At the PBEsol level, HgMnTe2 in P3m1, No. 156 (in the HgZnTe2 lattice) shows a density of states within about 0.2 eV of the Fermi level of 0.246 states/eV per atom, a mean Fermi velocity of 2.583 10⁵ m/s, a spin polarisation near the Fermi level of -36.24 % and a largest spin moment on one atom of 4.165 μB. According to rVV10, Ti2Fe2RhPdAl2 in P-4m2, No. 115 has a density of states within about 0.2 eV of the Fermi level of 0.462 states/eV per atom, a spin polarisation near the Fermi level of -1.03 % and a largest spin moment on one atom of 0.747 μB.